First-principles data

Compound & Space group & System & Functional & Calculated E$_g$ [eV] \\
\hline
Sn$_2$Fe$_3$ & R-3m & +3% (0001) biaxial strain, out-of-plane dimension fixed & DFT-PBEsol & 0.00 \\
C$_{38}$H$_{40}$Cl$_6$N$_6$O$_2$S$_2$ & P-1 & - & HSE06+D3(BJ) & 1.04 \\
RbCs$_2$AsF$_6$ & Fm-3m & - & N12-SX & 5.88 \\
Zn$_2$Cd$_2$Se$_3$Te & C2 & +0.5% equibiaxial strain in (001) & DFT-HSE06 & 1.68 \\